Calculated properties

r2SCAN meta-GGA gives CoIrP (space group F-43m) a mean Bader charge on cobalt atoms of 0.33 e, a mean Bader charge on iridium atoms of -0.39 e and a mean Bader charge on phosphorus atoms of 0.06 e.
r2SCAN meta-GGA predicts that Sr5(PO4)3(OH) (space group P63) has a mean Bader charge on strontium atoms of 1.68 e, a mean Bader charge on hydrogen atoms of 0.52 e, a mean Bader charge on phosphorus atoms of 3.86 e and a mean Bader charge on oxygen atoms of -1.58 e.
r2SCAN+rVV10 gives SrP4 (space group P21/c) a mean Bader charge on strontium atoms of 1.50 e and a mean Bader charge on phosphorus atoms of -0.37 e.
r2SCAN meta-GGA predicts that C15 MgCu2 has a mean Bader charge on magnesium atoms of 1.56 e and a mean Bader charge on copper atoms of -0.78 e.
r2SCAN+rVV10 predicts that Ba2RuIrSi2 (space group P-4m2) has a mean Bader charge on barium atoms of 1.04 e, a mean Bader charge on ruthenium atoms of -0.88 e, a mean Bader charge on iridium atoms of -1.73 e and a mean Bader charge on silicon atoms of 0.27 e.
r2SCAN meta-GGA gives ZrTaAl (space group Imma) a mean Bader charge on zirconium atoms of 1.21 e, a mean Bader charge on tantalum atoms of -0.95 e and a mean Bader charge on aluminum atoms of -0.26 e.
r2SCAN meta-GGA predicts that SrCaMgIn (space group F-43m) has a mean Bader charge on strontium atoms of 1.20 e, a mean Bader charge on calcium atoms of 1.28 e, a mean Bader charge on magnesium atoms of -0.48 e and a mean Bader charge on indium atoms of -2.00 e.
r2SCAN meta-GGA predicts that Ni8PdS8 (space group Fm-3m) has a mean Bader charge on nickel atoms of 0.52 e, a mean Bader charge on palladium atoms of 0.41 e and a mean Bader charge on sulfur atoms of -0.57 e.
r2SCAN+rVV10 predicts that RbCuCdSe2 (space group Cmme) has a mean Bader charge on rubidium atoms of 0.82 e, a mean Bader charge on copper atoms of 0.25 e, a mean Bader charge on cadmium atoms of 0.74 e and a mean Bader charge on selenium atoms of -0.91 e.
r2SCAN+rVV10 predicts that RbAgNb4P2S20 (space group P1) has a mean Bader charge on rubidium atoms of 0.87 e, a mean Bader charge on silver atoms of 0.46 e, a mean Bader charge on niobium atoms of 1.72 e, a mean Bader charge on phosphorus atoms of 1.64 e and a mean Bader charge on sulfur atoms of -0.57 e.
r2SCAN meta-GGA predicts that Sr2Au3Al6 (space group P-62m) has a mean Bader charge on strontium atoms of 1.41 e, a mean Bader charge on gold atoms of -2.74 e and a mean Bader charge on aluminum atoms of 0.90 e.
r2SCAN meta-GGA predicts that Rb3MgH5 (space group I4/mcm) has a mean Bader charge on rubidium atoms of 0.80 e, a mean Bader charge on magnesium atoms of 1.60 e and a mean Bader charge on hydrogen atoms of -0.80 e.